Simulation summary

formula & space group & system & functional & remark & result & lab value \\
\hline
V5Pd & C2/m & (100) surface, 4.4 Å film & DFT-PBEsol & - & density of states within about 0.2 eV of the Fermi energy 1.399 states/eV per atom; electron spin polarization in an energy window around E_F -15.06 %; max. atomic spin moment m_s 0.875 Bohr magnetons & - \\
InAlP2 & I-42d & (110) surface, 8.0 Å film & r2SCAN+D3(BJ) & - & calculated min. direct gap 2.063 eV & Al0.5In0.5P (alloy, F-43m): smallest direct gap 2.61 eV (film, 6e+17 carriers per cm³, p-type cladding layer in laser structure, photoreflectance) \\
Mg2Cd2S3Se & Amm2 & - & WC & - & volume per atom 24 Å³/atom & - \\
CaPtF6 & R-3 & Ga substituting for Pt, 1 in 4 & DFT-r2SCAN & - & a-axis lattice constant 5.211 angstrom; cell parameter along the c axis 14.74 angstrom; mean distance between the dopant and its 6 nearest neighbours 1.902 angstrom; volume change per atom -1.297 % & - \\
CuRuZn₂ & Fm3̄m & (110) face, 6.2 Å film & rev-vdW-DF2 & doubtful: it includes the strain energy of another functional's geometry & surface formation energy 1.7 J m-2 & - \\
AgW₄ & I4/m & Pd_Ag, 1 in 5 & DFT-HSE06 & - & substitution energy E_sub -1.4 eV & - \\
Au₃Cu₂Mg₂ & I4mm & - & DFT-r2SCAN & doubtful: the cell and its end members may not have kept one structure & Au₃Mg₄–Au₃Cu₄ mixing energy (I4/mmm endmembers as reference) -26.06 meV atom⁻¹ & - \\
Ag₃Pd₅ & Fmmm & - & DFT-PBEsol & - & density of states within about 0.4 eV of the Fermi energy 0.919 states/eV per atom & - \\
SrTiF6 & - & (110) film, about 9 Å thick (on the ordered crystal's own axes) & DFT-HSE06 & - & calculated min. direct gap 5.254 eV & - \\
Al₄Ge₂LaNi & R3̄m & - & PET-OMat-S (machine-learned potential) & without LO-TO splitting & ω_max(Γ) 315 cm⁻¹ & - \\
orthorhombic potassium niobium oxide & - & Na_K, 1 in 6 & DFT-HSE06 & - & substitution energy E_sub 0.2 eV & - \\
AlCo₅NbTi & P4/mmm & vanadium-on-Ti substitution, 1 in 4 & r2SCAN+rVV10 & - & density of states within about 0.4 eV of the Fermi energy 0.512 states/eV per atom; electron spin polarization in an energy window around E_F -3.17 %; total magnetic moment per cell 4.16 Bohr magnetons; max. atomic spin moment m_s 1.269 Bohr magnetons & - \\